DFT results

rev-vdW-DF2 on r2SCAN+rVV10 geometries run on vitreous SiO₂, one NH3 molecule, in the ring of 9 Si and 9 O forming one cell's limiting constriction, whose centre lies 2.17 Å from the nearest atom of the undistorted network, shortest contact 2.05 Å for H···O (remark: not checked against measurements; a learned potential made the glass) finished: barrier to permeation (highest point of the easiest path through the glass, relative to the free gas) = 0.23 eV, barrier to diffusion (highest point of the easiest path through the glass, relative to the lowest site) = 0.76 eV
HISS run on phosphorus substituting for a threefold-coordinated silicon atom bonded to three nitrogen atoms close to the interface of SiO₂ on Si₃N₄, at a depth of 2.0 Å in amorphous Si₃N₄ from interface 1 (remark: one site in one model; not checked against measurements) finished: passivation reaction energy (negative if exothermic) exchanging atoms with black P and Si (Fermi level at mid-gap of amorphous Si3N4) = -0.04 eV
LDA run on ZrO₂ (polar orthorhombic Pca2₁) doped with Co on 3.12% of the cation sublattice and charge-balanced by vacancies on 1.56% of O sites, unstressed, one Zr₃₁CoO₆₃ special quasi-random structure, single-domain, long axis labelled 1, positive 3 along the polarization relative to the fluorite parent phase (remark: not checked against measurements; the gap is narrow, which makes responses unsure) finished: elastic constant C11 = 370 GPa, elastic constant C22 = 372 GPa, elastic constant C33 = 366 GPa, elastic constant C23 = 126 GPa, elastic constant C13 = 121 GPa, elastic constant C12 = 150 GPa
r2SCAN run on amorphous InGaZnO4 of low density (5.24 g/cm³), O atom (bonded to 2 In and 2 Zn; 3.13 Å from the defect) at an O vacancy holding one H (charge +1; as H on metal; the missing O was bonded to 1 In, 1 Ga and 1 Zn; nearest metals Ga at 1.5 Å, Zn at 2.4 Å, In at 3.3 Å, Zn at 3.4 Å and Zn at 3.4 Å) (remark: such values missed their lab check; a learned potential made the glass) finished: quadrupole coupling C_Q of ¹⁷O = 2.92 MHz, field-gradient asymmetry η = 0.83